DFT results

Crystal	Case	Method	Remark	Ga 2p core-level shift (CLS) from the mean Ga binding energy in the pristine film [eV]
amorphous InGaZnO4	Ga atom (with a share of the trapped electrons; neighbours O at 1.84, 1.97 and 2.02 Å; nearest metal Zn at 2.58 Å; 1.48 Å from the defect) at an O vacancy holding one H (charge -1; as H on metal; the missing O was bonded to 1 In and 2 Ga; nearest metals Ga at 1.5 Å, Zn at 1.6 Å, Zn at 2.3 Å, Ga at 2.5 Å and Ga at 3.0 Å)	HSE06 ΔSCF on r2SCAN geometries	not checked against measurements; a learned potential made the glass; metals trap two of the electrons, and in HSE06 such forms are almost never as stable as charge +1; without the cell's charged background, about 0.2 eV higher per unit of positive charge	-0.55